Compound; Symmetry; Case; Theory; Remark; Result; lab value
hexagonal TaS₂(0001) on rhombohedral Bi₂Te₃(0001); -; -; r2SCAN+rVV10 with HSE06 band edges; this method failed a lab check: a barrier's change between two metals on one substrate; "Schottky barrier to the conduction band 0.16 eV; Schottky barrier to the valence band -0.08 eV"; -
orthorhombic O₃SrTi; No. 74; point defect Tiᵢ; r2SCAN with HSE06 band edges; "further charges may be stable; By its imaginary polar vibration the perfect crystal would distort at 0 K, and these numbers are for the undistorted form"; (+4/+3) defect level below the bottom of the conduction band 0.66 eV; -
orthorhombic Al₂Cr; No. 62; -; r2SCAN+SOC; -; "magnetocrystalline anisotropy K 0.0004 MJ/m³; anisotropy energy E_ani 0.0001 meV per magnetic atom"; -
orthorhombic O₆WY₂; No. 19; conduction electrons; r2SCAN+SOC; The electrons are so heavy that they may hop rather than move in bands, which the calculation assumes; "Seebeck coefficient (1e+18 cm⁻³ doping, 600 K) -716 μV/K; Seebeck coefficient (1e+19 cm⁻³ doping, 600 K) -518 μV/K; Seebeck coefficient (1e+20 cm⁻³ doping, 600 K) -320 μV/K; Seebeck coefficient (1e+21 cm⁻³ doping, 600 K) -124 μV/K"; -
IrSn2 on InP(001); -; -; DFT (r2SCAN); -; interfacial energy 0.90 J m⁻²; -
monoclinic FeHC₅O₄; No. 12; -; DFT (r2SCAN); -; "Curie point Tc 46 K; molecular-field ordering temperature 67 K; asymptotic Curie temperature 67 K; bandwidth of spin-wave excitations 16 meV"; -
orthorhombic Ir₅Mn₃; No. 65; -; r2SCAN+SOC; -; "magnetocrystalline anisotropy K 3.50 MJ/m³; anisotropy energy E_ani 0.80 meV per magnetic atom; μ₀H_K 40 T; κ (magnetic hardness) 9.56; BH_max limit 10 kJ/m³"; -
rhombohedral FNPu; No. 166; -; hybrid DFT (HSE06); -; calculated Eg 1.6 eV; -
rhombohedral SSb₂Se₂; No. 166; -; HSE06+SOC; -; intrinsic Seebeck coefficient at 900 K -2 μV/K; -
orthorhombic B₄Mn₂W; No. 71; neutral point defect V_Mn, manganese chemical potential at its upper limit; DFT (r2SCAN); ends as W on Mn's site beside a vacancy of W; E_f 0.9 eV; -
AcRhSbO6; P-31c; -; DFT (r2SCAN); -; "depth of the other spin channel's band edge below the valence band maximum 0.23 eV; absolute difference between majority- and minority-spin CBM energies 2.18 eV"; -
hexagonal Cl₃Zr; No. 193; -; DFT (r2SCAN); -; E_form -2.1 eV/atom; Cl3Zr (phase not stated): formation enthalpy = -1.94 eV/atom (single crystal, 298.15 K)